Computed values

TaSi$_2$ (tantalum disilicide) (P6$_2$22), one B atom captured by the Si monovacancy
functional: PBEsol on rescaled r2SCAN geometries
remark: not checked against measurements
log10 of the vacancies per host atom needed to trap half of the B (100 °C): -33.3
log10 of the vacancies per host atom needed to trap half of the B (400 °C): -19.0
log10 of the vacancies per host atom needed to trap half of the B (800 °C): -12.5

Pd2Si (P-62m), B trapped at a vacancy of Si, the lowest of the inequivalent Si sites
functional: RPBE on rescaled r2SCAN geometries
remark: not checked against measurements; includes the vacancy's move to another kind of site
log10 of the vacancies per host atom needed to trap half of the B (100 °C): -18.9
log10 of the vacancies per host atom needed to trap half of the B (400 °C): -10.6
log10 of the vacancies per host atom needed to trap half of the B (800 °C): -6.8

Ta (Im-3m), B trapped at a vacancy
functional: DFT-r2SCAN
remark: not checked against measurements
log10 of the vacancies per host atom needed to trap half of the B (100 °C): -17.7
log10 of the vacancies per host atom needed to trap half of the B (400 °C): -10.5
log10 of the vacancies per host atom needed to trap half of the B (800 °C): -7.2

HfC (Fm-3m), B trapped at a vacancy of C
functional: PBEsol on rescaled r2SCAN geometries
remark: not checked against measurements
log10 of the vacancies per host atom needed to trap half of the B (100 °C): -36.7
log10 of the vacancies per host atom needed to trap half of the B (400 °C): -20.1
log10 of the vacancies per host atom needed to trap half of the B (800 °C): -12.5